Calculated properties

- CrSnTe3 (space group P2_1/m, no. 11): r2SCAN+rVV10 ⟨V_Bader⟩(Cr) 12.6 Å³, ⟨V_Bader⟩(Sn) 23.4 Å³, ⟨V_Bader⟩(Te) 36.4 Å³
- C14H10F4N2O4 (space group P-1, no. 2): r2SCAN+rVV10 ⟨V_Bader⟩(C) 8.1 Å³, ⟨V_Bader⟩(H) 5.0 Å³, ⟨V_Bader⟩(O) 16.6 Å³, ⟨V_Bader⟩(N) 13.9 Å³, ⟨V_Bader⟩(F) 15.0 Å³
- KPdSn (space group C2/m, no. 12): DFT (r2SCAN) ⟨V_Bader⟩(K) 25.6 Å³, ⟨V_Bader⟩(Pd) 24.8 Å³, ⟨V_Bader⟩(Sn) 38.5 Å³
- C8H12CuN4O6V2 (space group P2_1/c, no. 14): r2SCAN+rVV10 ⟨V_Bader⟩(Cu) 11.0 Å³, ⟨V_Bader⟩(V) 7.8 Å³, ⟨V_Bader⟩(C) 9.6 Å³, ⟨V_Bader⟩(O) 17.0 Å³, ⟨V_Bader⟩(N) 11.7 Å³, ⟨V_Bader⟩(H) 5.8 Å³